Calculated properties

crystal	space group	case	method	remark	result
an extra Ir atom in amorphous SnO2	-	Fermi level at mid-gap	r²SCAN	not checked against measurements; a learned potential made the glass; no lower charge was tried; the cell was lower at charge 0, +1, +2 and +3, which isn't counted; charge or spin leaves the guest in some cells	minimum-energy charge state q -1 e
Si	Fd$\bar{3}$m	Lomer edge dislocation with an Ca interstitial, Burgers vector 1/2⟨110⟩, line along ⟨110⟩, glide plane (001), core structure: 5/7 ring, one defect per 15.4 Å of line	HSE06 on r2SCAN geometries	not checked against measurements; the crystal between the cell's cores is strongly sheared	equilibrium charge state q at the dislocation core for E$_{F}$ = E$_{VBM}$ + E$_{g}$/2 2 e; ground-state charge of the defect in bulk material away from the dislocation, E$_{F}$ at the middle of the band gap 2 e; charge transition level ε(+2/0) at the dislocation core, relative to the bulk VBM 0.80 eV; bulk defect level (+2/+1) above E$_{v}$ 0.92 eV
BAs	F$\bar{4}$3m	Ge substituting for B at the B core of a 30° Shockley partial, Burgers vector 1/6⟨112⟩, line along ⟨110⟩, glide plane (111), core structure: glide set, with its core atoms paired along the line, one defect per 13.5 Å of line	HSE06 on r2SCAN geometries	not checked against measurements	equilibrium charge state q at the dislocation core for E$_{F}$ = E$_{VBM}$ + E$_{g}$/2 1 e; ground-state charge of the defect in bulk material away from the dislocation, E$_{F}$ at the middle of the band gap 1 e
SiC	P6$_{3}$mc	substitutional In on the Si site at the Si-core 90° Shockley partial in the basal plane, 4H polytype, Burgers vector 1/3⟨1-100⟩, line along ⟨11-20⟩, glide plane (0001), core structure: glide set, with the double-period reconstruction, one defect per 12.3 Å of line	HSE06 on r2SCAN geometries	not checked against measurements	equilibrium charge state q at the dislocation core for E$_{F}$ = E$_{VBM}$ + E$_{g}$/2 -1 e; ground-state charge of the defect in bulk material away from the dislocation, E$_{F}$ at the middle of the band gap -1 e; charge transition level ε(+1/-1) at the dislocation core, relative to the bulk VBM 1.06 eV; bulk defect level (0/-1) above E$_{v}$ 0.37 eV